DFT results

PBE run on zinc-blende cadmium telluride, (001) in-plane biaxial strain of +2.4%, no out-of-plane cell relaxation finished: energy relative to the unstrained structure = 8.424 meV per atom, mean in-plane stress (negative in compression) = 1.640 GPa
PBE run on SnSSe, sheet finished: ionization potential (IP) = 6.2 eV